LiBTeO5 (P21/c) by DD-r²SCANH with spin-orbit coupling -> DD-r²SCANH direct–fundamental gap difference E_g,dir − E_g 0.00 eV
(SF6)(F2) (C2/m) by DD-r²SCANH -> DD-r²SCANH direct–fundamental gap difference E_g,dir − E_g 0.12 eV
KNaTlGaF6 (P42/mmc) by DD-r²SCANH with spin-orbit coupling -> DD-r²SCANH direct–fundamental gap difference E_g,dir − E_g 0.06 eV
LuBaHO2 (P212121) by DD-r²SCANH with spin-orbit coupling -> DD-r²SCANH direct–fundamental gap difference E_g,dir − E_g 0.00 eV
AlLiP2S6 (C2) by DD-r²SCANH -> DD-r²SCANH direct–fundamental gap difference E_g,dir − E_g 0.00 eV
delafossite CuGaO2 (R-3m) by DD-r²SCANH with spin-orbit coupling -> DD-r²SCANH direct–fundamental gap difference E_g,dir − E_g 1.29 eV
HfAg3NaTe4 (P-43m) by DD-r²SCANH with spin-orbit coupling -> DD-r²SCANH direct–fundamental gap difference E_g,dir − E_g 0.51 eV
NaF (P63/mmc) by DD-r²SCANH -> DD-r²SCANH direct–fundamental gap difference E_g,dir − E_g 0.00 eV
WTaLiO6 (R3) by DD-r²SCANH with spin-orbit coupling -> DD-r²SCANH direct–fundamental gap difference E_g,dir − E_g 0.02 eV
Be3ZnPo4 (P-43m) by DD-r²SCANH with spin-orbit coupling -> DD-r²SCANH direct–fundamental gap difference E_g,dir − E_g 0.00 eV
La2AgPO2 (P3m1) by DD-r²SCANH with spin-orbit coupling -> DD-r²SCANH direct–fundamental gap difference E_g,dir − E_g 0.03 eV
ordered Cd1.5Zn3.5Cl8 (P21/m) by DD-r²SCANH with spin-orbit coupling -> DD-r²SCANH direct–fundamental gap difference E_g,dir − E_g 0.36 eV